Simulation summary

HSE06 gives H_i close to the Ge(001)–Al$_2$O$_3$ boundary (0.3 Å into the Ge from interface 2, the lower (001) face of Ge against Al2O3, bonded to 1 O at charge +1, bonded to 1 O at charge -1) (remark: one site in one model; one charge is only metastable; its rebonding leaves an atom further out short of a bond; the H stays a proton, with its electrons on the stack's own atoms; its depth differs with its charge; this method missed its lab check; includes rebonding) a vertical charge transition level above the Ge VBM (charge 0 → -1) of 0.32 eV, an E$_{rel}$ (q: 0 → -1, after the vertical transition) of 1.78 eV and a ΔQ between the relaxed geometries of charge states 0 and -1 of 15.6 amu^½ Å.